Simulation summary

| crystal | space group | system | theory | remark | result |
|---|---|---|---|---|---|
| Ca3AgIn2 | #123 | - | HSEsol | doubtful | N(E) within ~0.2 eV of EF 0.401 states/eV per atom |
| VMoPtNi | #47 | - | DFT (r2SCAN) | - | E_f -0.29 eV atom⁻¹ |
| GdTeSe2O | #129 | at the lattice parameters of LaTeSe2O | DFT-PBEsol | without LO-TO splitting | maximum zone-center phonon frequency (no LO-TO splitting) 424 cm^-1 |
| ordered ZnS0.2Se0.8 | #119 | - | DFT-PBEsol | - | E_f -0.70 eV atom⁻¹ |
| TiCu3S4 | #215 | - | HSE12s+SOC | - | calculated band-gap energy 0.00 eV |
| CuCNS | #186 | ε_biax = -0.5% in the (10-10) plane | MACE-MPA-0 (machine-learned potential) | - | elastic strain energy 0.320 meV atom⁻¹; mean in-plane normal stress in the tension-positive convention -0.574 GPa |
| Ag2ZnSiS2Se2 | C2 | - | vdW-DF3-opt2 | - | V/N 22.3 Å^3/atom |
| CaMgRh2O2 | Fmmm | - | DFT-PBEsol | without LO-TO splitting | maximum zone-center phonon frequency (no LO-TO splitting) 737 cm^-1 |
| MnPtCu2 | #139 | - | vdW-DF-cx | - | net spin moment 1.03 μB per atom |
| LaNi2Si | #166 | - | DFT (r2SCAN) | doubtful: the average over energy may be far from the value at the Fermi level itself, and can even change the other way | N(E) within ~0.2 eV of EF 0.608 states/eV per atom |
| Ni2CuIn | #139 | - | SevenNet-0 (machine-learned potential) | - | V/N 13.2 Å^3/atom |
| NaAsTi2O6 | #12 | - | DFT-PBEsol | - | lowest zone-center optical phonon frequency (negative if imaginary) -136.2 cm^-1; average ε∞ 5.586; orientationally averaged refractive index in the long-wavelength limit 2.364 |
| Zn2Hg4Se5Te | P3m1 | - | HISS | - | calculated band-gap energy 0.18 eV |
| Sr5MgS6 | C2/m | +2.4% uniaxial strain along [010] | DFT (r2SCAN) | without LO-TO splitting | maximum zone-center phonon frequency (no LO-TO splitting) 262 cm^-1 |
| RuCuP | #216 | - | DFT (r2SCAN) | - | N(E) within ~0.2 eV of EF 0.475 states/eV per atom; average vF 6.381 10⁵ m/s; orientationally averaged unscreened plasma frequency 6.672 eV; ρ × λ (directional average) 8.127 10⁻¹⁶ Ω m² |
| Cd5HgTe6 | #157 | - | Stillinger-Weber (force field) | - | B0 43 GPa |
| Pt3AuAl8 | #221 | - | DFT (r2SCAN) | - | N(E) within ~0.4 eV of EF 0.354 states/eV per atom; ω_max(Γ) of the simulation cell 329.8 cm^-1 |
| PtCu3 | #65 | - | OFR2 | - | N(E) within ~0.2 eV of EF 0.346 states/eV per atom; average vF 6.782 10⁵ m/s |
| K2TiWN4 | I-4 | - | hybrid DFT (HSE06) | - | a-axis length 5.749 Å; lattice constant c 8.436 Å; mass density 4.358 g/cm³; average nearest-neighbor distance 2.121 Å; mean interatomic distance between potassium and its 4 nearest neighbouring atoms 2.906 Å |
| GaAl2Sb3 | #20 | - | DFT (r2SCAN) | - | Hill shear modulus 33.01 GPa; polycrystalline Young's modulus (Hill) 82.53 GPa; Voigt-Reuss-Hill Poisson ratio ν_VRH 0.250; calculated Vickers hardness (empirical relation) 4.985 GPa; longitudinal wave speed cL in a polycrystal 4.634 km/s |
| ordered Ba0.75Ca0.25 | #65 | - | DFT (LDA) | - | E_f 0.02 eV atom⁻¹ |
| ZnTiGa2 | #123 | at the lattice parameters of MgTiGa2 | hybrid DFT (HSE06) | - | N(E) within ~0.2 eV of EF 0.245 states/eV per atom; average vF 8.094 10⁵ m/s |
| InSbGeSe4 | #160 | - | vdW-DF2 | doubtful | conduction-band effective mass 0.26 m_0 |
| Nb2Mo2CN3 | #6 | - | DFT-PBEsol | - | B0 355 GPa |